Calculated properties

r2SCAN+SOC gives a neutral Rh-on-Nb antisite (next to 2 Nb, 2 Rh and 4 Ta) in Ta2Nb5Rh [I4/mmm] (32-atom cell) a density of electronic states g(E) within roughly 0.4 eV on either side of the Fermi level of 0.798 states/eV per atom.
r2SCAN+rVV10 predicts that the (11-20) surface of Sr2P [R-3m] (4.5 Å film) has a work function φ of 2.62 eV.
LDA predicts that a neutral Ga antisite on the P site (Ga$_{P}$) (next to 2 Ga and 2 In) in ordered In$_{0.75}$Ga$_{0.25}$P$_{0.375}$As$_{0.625}$ [P1] (supercell size: 32 atoms, reference: pure elements) (remark: doubtful: it includes the strain energy of another functional's geometry) has an E$_f$ of 1.64 eV.
PBEsol predicts that V$_5$Mo [Cmmm] has a V/N of 13.3 A^3/atom.
optPBE-vdW gives Ge substituting for Ga in Zr6CuGa2 [P31m] (1 in 12) a density of electronic states g(E) within roughly 0.4 eV on either side of the Fermi level of 1.166 states/eV per atom.
PBEsol predicts that In substituting for Al (In$_{Al}$) in chalcopyrite CuAlSe$_2$ (1 out of 8) has a substitution energy of 0.88 eV.
r2SCAN predicts that YNiSn [P-62m] has an enthalpy of formation of -0.70 eV atom⁻¹.
rev-vdW-DF2 gives Si substituting for C (Si$_{C}$) in MgHf$_2$C [R-3m] (1 out of 13) a density of electronic states g(E) within roughly 0.4 eV on either side of the Fermi level of 0.438 states/eV per atom.
PBEsol predicts that Pt$_3$CuNiAl$_3$ [I4mm] has a V/N of 13.9 A^3/atom.
PBEsol gives ordered TiPtGe$_{0.4}$Si$_{0.6}$ [Imm2] a B$_0$ of 174 GPa.
PBE0@PBE predicts that neutral interstitial O (O$_{i}$) in rhombohedral perovskite KNbO$_3$ (35-site supercell) has a calculated width of the largest electronic gap close to E$_F$ of 4.597 eV and a calculated energy gap between occupied and unoccupied states of 4.597 eV.
SOGGA predicts that vanadium substituting for Si in orthorhombic BeSiN$_2$ (1 out of 8) has a calculated energy gap between occupied and unoccupied states of 0.110 eV.
BLYP gives the (110) face of LaHS$_2$ [P2$_1$/m] (film 10.1 angstroms in thickness) (remark: doubtful: it includes the strain energy of another functional's geometry) an E$_{surf}$ of 0.59 J/m^2.
HSE06 predicts that a neutral Mn antisite on the Fe site (Mn$_{Fe}$) in MnZnFe$_4$O$_8$ [F-43m] (supercell size: 28 atoms, reference: pure elements) (remark: doubtful: it includes the strain energy of another functional's geometry) has an E$_f$ of -0.81 eV.
PBEsol gives the (11-20) face of BaFeTeO$_6$ [P312] (film 10.2 angstroms in thickness) an E$_{surf}$ of 1.06 J/m^2.
r2SCAN predicts that Pt$_3$Cu$_{16}$Au$_2$Zn$_3$ [P1] (intermediate defect pair) has a d$_{min}$(Au–Au) of 3.587 Å.
r2SCAN gives a neutral Mg vacancy (next to 1 Ga, 10 Mg and 1 Sn) in Mg14GaSn [P-6m2] (32-atom cell) an average outward breathing displacement of the defect's nearest neighbours of -0.034 Å and a largest displacement of a host atom of 0.138 Å.
HSE06 predicts that BaZrF$_6$ [Cmme] has an enthalpy of formation of -4.05 eV atom⁻¹.
HSE06 gives Sn substituting for Sb (Sn$_{Sb}$) (next to 4 Ga) in Ga$_2$AlSb$_3$ [P31m] (1 out of 18) a calculated width of the largest electronic gap close to E$_F$ of 0.684 eV and a calculated energy gap between occupied and unoccupied states of 0.000 eV.
PBEsol predicts that the (10-10) face of NaYTl$_2$Cl$_6$ [R-3] (film 8.7 angstroms in thickness) has an ionization potential (IP) of 6.36 eV.
r2SCAN predicts that Te substituting for Cl (Te$_{Cl}$) in Cs$_2$TlTiCl$_6$ [R-3] (1 out of 18) has a mean distance between the dopant and the closest atom of 2.548 Å and a per-atom volume change ΔV/V$_0$ of 1.607 %.
GAM gives a neutral Ba interstitial in Ba3NiN2O [P4/mmm] (28-atom cell, from the pure elements) (remark: doubtful: it includes the strain energy of another functional's geometry) an E$_f$ of 4.72 eV.
PBEsol gives a neutral Zr vacancy (V$_{Zr}$) (next to 1 N) in Zr$_2$Nb$_2$CN [P4mm] (supercell size: 24 atoms, reference: pure elements) an E$_f$ of 2.90 eV.
HSE06 gives Zr substituting for Y (Zr$_{Y}$) in Y$_3$Pt$_2$Au$_3$ [P31m] (1 out of 9) a density of electronic states g(E) within roughly 0.4 eV on either side of the Fermi level of 0.471 states/eV per atom.
HISS predicts that the (110) surface of Ra2PbTeO6 [Fm-3m] (12.3 Å film) has an ionization potential (IP) of 5.95 eV.
HISS+SOC gives the (001) surface of YMoN3 [C2/c] (11.5 Å film) (remark: doubtful: it includes the strain energy of another functional's geometry) an E$_{surf}$ of 1.64 J/m^2.
HSE06 gives a neutral Ga-on-In antisite (site 2 of 3) in In2GaPAs2 [P1] (36-atom cell) a calculated width of the largest electronic gap close to E$_F$ of 0.875 eV and a calculated energy gap between occupied and unoccupied states of 0.875 eV.
AM05 gives Fe$_7$CoB$_4$ [Amm2] a density of electronic states g(E) within roughly 0.4 eV on either side of the Fermi level of 0.852 states/eV per atom, a spin polarization ratio near the Fermi energy of -19.52 % and a maximum site-projected spin moment of 2.062 Bohr magnetons.
PET-OMat-S (machine-learned potential) predicts that Ag4PtCu3 [C2/m] has an isotropic shear modulus μ (Hill approximation) of 35.57 GPa, an E$_{VRH}$ of 97.16 GPa, a highest Γ-point phonon frequency of the simulation cell of 226.8 1/cm, a mixing enthalpy with respect to R-3m Pt$_5$Cu$_3$ and R-3m Ag$_5$Cu$_3$ of -2.698 meV atom⁻¹, a Hill-averaged Poisson ratio of 0.366 and a longitudinal sound speed in the polycrystalline material of 3.901 km/s.
HSE06 predicts that RhNi$_7$ [Fm-3m] (remark: doubtful: the cells may be in different spin or electronic states, so their differences needn't come from the stated change) has a density of electronic states g(E) within roughly 0.4 eV on either side of the Fermi level of 0.370 states/eV per atom, a spin polarization ratio near the Fermi energy of -45.73 % and a maximum site-projected spin moment of 1.159 Bohr magnetons.
r2SCAN predicts that LaScC [Pmmn] has a lattice constant a of 3.562 Å, a unit-cell parameter b of 4.623 Å, a c lattice constant of 8.504 Å, a D$_{calc}$ of 4.646 g cm⁻³, a mean nearest-neighbour distance of 2.395 Å and a minimum atomic pair distance r$_{min}$ of 2.320 Å.
optB88-vdW gives a neutral N antisite on the C site (N$_{C}$) in Nb$_3$CN$_2$ [Cmc2$_1$] (supercell size: 24 atoms, reference: pure elements) (remark: doubtful: it includes the strain energy of another functional's geometry) an E$_f$ of -1.51 eV.